Crystal & Space group & Theory & Result \\
\hline
Al1 B2 Fe1 Mn1 & Cmcm & r2SCAN & formation energy per atom -0.36 eV atom⁻¹ \\
Cd1 Cs2 I4 & Fd-3m & r2SCAN+rVV10 & calculated electronic band gap 3.00 eV \\
CsKO & Cmcm & r2SCAN & total magnetic moment per atom 0.00 Bohr magnetons per atom \\
Ga1 Li1 Pt1 Zr1 & F-43m & r2SCAN & ρ_calc 9.60 g/cm3; decomposition energy (negative if stable) -94 meV/atom; cohesive energy (E_coh) 4.87 eV atom⁻¹ \\
Cl12 Cs2 Hg5 & C2/m & r2SCAN+rVV10 & calculated electronic band gap 2.72 eV \\
Mn3 Na1 O6 Sb1 & C2 & r2SCAN+U & calculated min. direct gap 1.40 eV \\
Br1 Ir1 Te2 & Pmma & HSE06 & calculated min. direct gap 1.29 eV \\
Cl1 F3 Th1 & P-6m2 & HSE06 & total magnetic moment per atom 0.00 Bohr magnetons per atom \\